{"compound": "Si(100)-(2×1), with one H on each dimer atom, then modified (H replaced by Br: 6.8 per nm²)", "system": "recoil ejection of SiBr from the surface, kick along the outward normal to the group SiBr as a whole, which has 3 Si-Si bonds to the surface and whose Si lies 2.10 Å below the highest atom, 1.18 nm² cell at 0 K, one trajectory after a recoil of 16.44 eV", "method": "r2SCAN molecular dynamics", "kinetic energy of SiBr along the surface normal at t = 9.62 fs [eV]": 15.48, "kinetic energy of SiBr along the surface normal at t = 19.75 fs [eV]": 13.36, "kinetic energy of SiBr along the surface normal at t = 30.22 fs [eV]": 11.11, "kinetic energy of SiBr along the surface normal at t = 43.05 fs [eV]": 9.71, "kinetic energy of SiBr along the surface normal at t = 54.62 fs [eV]": 8.86, "kinetic energy of SiBr along the surface normal at t = 66.84 fs [eV]": 8.04}